1. gas-phase reaction MoH4 → MoH3 + H: a collision-limit estimate on CCSD(T)//PBE0-D3(BJ) (remark: not checked against measurements) log10 of the upper limit to the high-pressure-limit rate constant (s⁻¹) at 200 °C -9.8, log10 of the upper limit to the high-pressure-limit rate constant (s⁻¹) at 300 °C -5.1, log10 of the upper limit to the high-pressure-limit rate constant (s⁻¹) at 400 °C -1.8
2. the gas-phase reaction Cr(thd)3 → Cr(thd)2 + thd, thd: 2,2,6,6-tetramethyl-3,5-heptanedionato: a collision-limit estimate on ωB97M(2)//PBE0-D3(BJ) (remark: not checked against measurements) log10 of the upper limit to the high-pressure-limit rate constant (s⁻¹) at 200 °C -17.9, log10 of the upper limit to the high-pressure-limit rate constant (s⁻¹) at 300 °C -10.9, log10 of the upper limit to the high-pressure-limit rate constant (s⁻¹) at 400 °C -5.9
3. the gas-phase reaction ZnCl2(OMe2) → ZnCl2 + Me2O: a collision-limit estimate on r²SCAN-D4//PBE0-D3(BJ) (remark: not checked against measurements) log10 of the upper limit to the high-pressure-limit rate constant (s⁻¹) at 200 °C 9.3, log10 of the upper limit to the high-pressure-limit rate constant (s⁻¹) at 300 °C 10.6, log10 of the upper limit to the high-pressure-limit rate constant (s⁻¹) at 400 °C 11.5
4. the gas-phase reaction SnMe2(NMe2)2 → SnMe2(NMe2) + NMe2: a collision-limit estimate on CCSD(T)//PBE0-D3(BJ) (remark: not checked against measurements) log10 of the upper limit to the high-pressure-limit rate constant (s⁻¹) at 200 °C -9.0, log10 of the upper limit to the high-pressure-limit rate constant (s⁻¹) at 300 °C -4.0, log10 of the upper limit to the high-pressure-limit rate constant (s⁻¹) at 400 °C -0.5
5. gas-phase reaction La(SiH3)Cl2 → LaCl2 + SiH3: a collision-limit estimate on ωB97M-V//PBE0-D3(BJ) (remark: not checked against measurements) log10 of the upper limit to the high-pressure-limit rate constant (s⁻¹) at 200 °C -9.4, log10 of the upper limit to the high-pressure-limit rate constant (s⁻¹) at 300 °C -4.8, log10 of the upper limit to the high-pressure-limit rate constant (s⁻¹) at 400 °C -1.5
6. gas-phase reaction BCl2(OEt) → BCl(OEt) + Cl: a collision-limit estimate on ωB97M(2)//PBE0-D3(BJ) (remark: not checked against measurements) log10 of the upper limit to the high-pressure-limit rate constant (s⁻¹) at 200 °C -38.1, log10 of the upper limit to the high-pressure-limit rate constant (s⁻¹) at 300 °C -28.4, log10 of the upper limit to the high-pressure-limit rate constant (s⁻¹) at 400 °C -21.6
7. gas-phase reaction Cu(acac)(N2) → Cu(acac) + N2, acac: acetylacetonato: a collision-limit estimate on PBE0-D3(BJ) (remark: not checked against measurements) log10 of the upper limit to the high-pressure-limit rate constant (s⁻¹) at 200 °C 8.0, log10 of the upper limit to the high-pressure-limit rate constant (s⁻¹) at 300 °C 9.6, log10 of the upper limit to the high-pressure-limit rate constant (s⁻¹) at 400 °C 10.7
8. gas-phase reaction ScCl3 → ScCl2 + Cl: a collision-limit estimate on ωB97M-V//PBE0-D3(BJ) (remark: not checked against measurements) log10 of the upper limit to the high-pressure-limit rate constant (s⁻¹) at 200 °C -37.1, log10 of the upper limit to the high-pressure-limit rate constant (s⁻¹) at 300 °C -27.7, log10 of the upper limit to the high-pressure-limit rate constant (s⁻¹) at 400 °C -21.0
9. gas-phase reaction Cu(hfac)(OH2) → Cu(hfac) + H2O, hfac: hexafluoroacetylacetonato: a collision-limit estimate on ωB97M-V//PBE0-D3(BJ) (remark: not checked against measurements) log10 of the upper limit to the high-pressure-limit rate constant (s⁻¹) at 200 °C 7.6, log10 of the upper limit to the high-pressure-limit rate constant (s⁻¹) at 300 °C 9.2, log10 of the upper limit to the high-pressure-limit rate constant (s⁻¹) at 400 °C 10.2
10. gas-phase reaction W(iPr)Cl5 → WCl5 + iPr: a collision-limit estimate on r²SCAN-D4//PBE0-D3(BJ) (remark: not checked against measurements; spin-orbit coupling is treated only roughly) log10 of the upper limit to the high-pressure-limit rate constant (s⁻¹) at 200 °C 11.7, log10 of the upper limit to the high-pressure-limit rate constant (s⁻¹) at 300 °C 13.0
11. gas-phase reaction MgCp(NCO) → MgCp + NCO: a collision-limit estimate on r²SCAN-D4//PBE0-D3(BJ) (remark: not checked against measurements) log10 of the upper limit to the high-pressure-limit rate constant (s⁻¹) at 200 °C -32.1, log10 of the upper limit to the high-pressure-limit rate constant (s⁻¹) at 300 °C -23.3, log10 of the upper limit to the high-pressure-limit rate constant (s⁻¹) at 400 °C -17.1
12. the gas-phase reaction PH2Cl → PH2 + Cl: a collision-limit estimate on CCSD(T)//PBE0-D3(BJ) (remark: not checked against measurements) log10 of the upper limit to the high-pressure-limit rate constant (s⁻¹) at 200 °C -18.6, log10 of the upper limit to the high-pressure-limit rate constant (s⁻¹) at 300 °C -12.5, log10 of the upper limit to the high-pressure-limit rate constant (s⁻¹) at 400 °C -8.2